DFT results

According to r²SCAN+rVV10, the reaction SiH2Cl2(g) + NH2* → NH(SiH2Cl)* + HCl(g) (exchange with a surface group; the two bonds swap partners) at a surface In atom on H-terminated InN(0001) apart from the reaction site (three-quarters of the surface atoms H-terminated, an adjacent In among them, A = 1.30 nm² per cell) (remark: the surface rearranged as it relaxed) has a d_Si-N (new bond, final state) of 1.67 Å.

According to r²SCAN+rVV10, the reaction N-SiCl3* + NH2 → N-SiCl2(NH2)* + Cl (ligand's substitution by a radical; following N-H* + SiCl4 → N-SiCl3* + HCl; the grafted Si is bonded to one NH of the surface) on β-Si3N4(0001) with 6.0 NH2 and 6.0 NH per nm² (1.50 nm² cell) has a d_Si-N (new bond, final state) of 1.70 Å.